First-principles data

With DFT-PBEsol, we obtain for tetragonal La4PTe3 (I4/mmm) an energy of formation of -1.6 eV per atom. Calculations on tetragonal Sc4As2PSe (P4/mmm) with DFT-PBEsol yield an energy of formation of -1.6 eV per atom. Calculations on rhombohedral La2MnAlO6 (R-3) with DFT (LDA) (remark: doubtful: it includes the strain energy of another functional's geometry) yield an energy of formation of -3.2 eV per atom. Calculations on orthorhombic Ba7Al3O2 (Cmmm) with DFT-r2SCAN yield an energy of formation of -1.0 eV per atom.